DFT results

mBEEF run on AuSnSb (space group F-43m), substitutional Bi impurity at the Sb site, 1 in every 8 substituted finished: average DOS within approximately ±0.4 eV of the Fermi level = 0.368 states/eV per atom
HSE06 hybrid DFT run on Mg2HgZn2Se5 (space group R3m) finished: calculated minimum vertical band gap = 1.474 eV
rev-vdW-DF2 run on (010) SrCa2In2Ge surface (space group Cmcm), film thickness 11.7 Å finished: work function Φ = 2.81 eV
r2SCAN+SOC run on (100) ScRu2P2 surface (space group I4/mmm), film thickness 6.0 Å finished: surface energy γ = 2.07 J m⁻²
r2SCAN meta-GGA run on Zn2SeTe (space group R3m) finished: cell volume per atom = 25.6 Å3/atom
r2SCAN meta-GGA run on ScCo2ZnGe2 (space group P-3m1) finished: calculated bandgap energy = 0.00 eV
DFT (PBEsol) run on Pb3SnS4 (space group Pmn21), Se substituting for S (site 2 of 3), 1 in 16 finished: substitution energy E_sub = 0.09 eV
DFT (PBEsol) run on kyanite (Al2SiO5) (space group P-1), substitutional Mn impurity at the Al site (site 4 of 4), 1 in every 8 substituted finished: net μ_spin per cell = 4 μB, largest atomic spin magnetic moment = 3.323 μB
r2SCAN meta-GGA run on MgPd14In (space group P4/mmm), neutral Pd vacancy (site 2 of 5), 32-atom cell finished: average DOS within approximately ±0.4 eV of the Fermi level = 1.051 states/eV per atom
r2SCAN meta-GGA run on Hf2TiCrN4 (space group I-4m2), (100) surface, 6.6 Å film finished: work function Φ = 2.64 eV
HSE06 hybrid DFT run on Rb4PbBr6 (space group R-3c), substitutional Se impurity at the Br site, 8.33% Se substitution finished: unit cell dimension a = 13.50 Å, lattice constant c = 16.71 Å, ⟨dNN⟩ at the dopant site = 2.725 Å, relative change in volume per atom = -0.405 %
r2SCAN meta-GGA run on Nb4N5 (space group I4/m), substitutional O impurity at the N site (5-fold site), 1 in every 20 substituted finished: substitution energy E_sub = -1.94 eV
r2SCAN meta-GGA run on Cu4In (space group C2/c), Sn substituting for In, 1 in 6 finished: substitution energy E_sub = 0.17 eV
r2SCAN meta-GGA run on In4Ga3N7 (space group I-4m2), substitutional C impurity at the N site (site 1 of 4), 14.3% C substitution finished: calculated energy gap between occupied and unoccupied states = 0.000 eV
PET-OMAD-S (machine-learned potential) run on Sc4SSe5 (space group C2/m), neutral missing Sc atom (next to 1 S and 5 Se), relative to the pure elements, supercell of 30 atoms finished: formation enthalpy = 5.75 eV
HSE06 hybrid DFT run on (001) LiInSi2O6 surface (space group C2/c), film thickness 10.1 Å finished: EA = 3.71 eV
r2SCAN meta-GGA run on Ba4Zn (space group I4/m) finished: cell volume per atom = 50.9 Å3/atom
PET-OMAD-S (machine-learned potential) run on (110) Sc8RuCu2 surface (space group C2/m), film thickness 4.5 Å finished: surface energy γ = 1.33 J m⁻²
HSE06 hybrid DFT run on SrPt2GaAl (space group I-4m2), substitutional Co impurity at the Pt site, 1 in every 10 substituted finished: substitution energy E_sub = 3.04 eV
r2SCAN meta-GGA run on Hf2Sn (space group I4/mcm), substitutional Ge impurity at the Sn site, 1 in every 8 substituted finished: average DOS within approximately ±0.4 eV of the Fermi level = 0.392 states/eV per atom
SG4 run on (100) CaRh2GaGe surface (space group I4mm), film thickness 10.4 Å (remark: doubtful: it includes the strain energy of another functional's geometry) finished: surface energy γ = 1.67 J m⁻²
DFT-LDA run on PtCuAl6 (space group P4/mmm) finished: average DOS within approximately ±0.4 eV of the Fermi level = 0.357 states/eV per atom
DFT (PBEsol) run on Sn3Ge2Si (space group I-4m2), (100) surface, 6.5 Å film, hydrogen-capped finished: ionisation energy = 4.63 eV
PET-OMat-S (machine-learned potential) run on Mg2MnI6 (space group P-31m), ultrathin sheet, layer count 1 (remark: doubtful: it includes the strain energy of another functional's geometry) finished: formation energy per atom = -1.00 eV atom⁻¹
r2SCAN meta-GGA run on TiSi3C4 (space group P3m1), P substituting for C (site 4 of 8), 12.5% P (remark: doubtful) finished: net μ_spin per cell = 0.253 μB, largest atomic spin magnetic moment = 0.092 μB
r2SCAN meta-GGA run on BaYAgTe3 (space group Cmcm), substitutional Sr impurity at the Ba site, 1 in every 6 substituted finished: unit cell dimension a = 4.516 Å, length of lattice vector b = 15.07 Å, lattice constant c = 11.49 Å, average distance from the dopant site to its 10 nearest neighbors = 3.667 Å, relative change in volume per atom = -0.792 %
r2SCAN meta-GGA run on Y4CNS2 (space group P-3m1), neutral missing C atom, 32 atoms/cell finished: average DOS within approximately ±0.4 eV of the Fermi level = 0.358 states/eV per atom
DFT (PBEsol) run on (110) Sc5CoAg4 surface (space group P4/mmm), film thickness 4.6 Å finished: average DOS within approximately ±0.2 eV of the Fermi level = 1.023 states/eV per atom, largest atomic spin magnetic moment = 0.000 μB
r2SCAN meta-GGA run on Y8GeAs3Te4 (space group R-3m), substitutional P impurity at the Te site (site 1 of 2), 1 in every 8 substituted finished: substitution energy E_sub = -0.06 eV
rev-vdW-DF2 run on Ta5Se2 (space group I4/mmm) finished: average DOS within approximately ±0.2 eV of the Fermi level = 0.625 states/eV per atom
r2SCAN meta-GGA run on Ba2Pt6SnGe (space group C2/m), neutral Ge interstitial, relative to the pure elements, supercell of 30 atoms finished: formation enthalpy = 0.23 eV
AM05 run on (010) MgMnZn6 surface (space group Amm2), film thickness 4.1 Å (remark: doubtful: it includes the strain energy of another functional's geometry) finished: surface energy γ = 1.84 J m⁻²